W on Hf's site next to Y on Hf's site in monoclinic HfO2 (P21/c) (charge -1, spin 1, about C1 symmetry, nucleus: Hf with 7 O at 2.00 to 2.29 Å, 3.4 Å from the atom with the most spin) was studied in DD-PBE0 on HSE06 geometries (remark: hardly checked against measurements for such a metal; the isotropic part lacks core polarization), where its Hf-177 isotropic HFCC equals 4.44 MHz and its ¹⁷⁷Hf anisotropic hyperfine parameter b (A∥ = a + 2b) equals 0.41 MHz.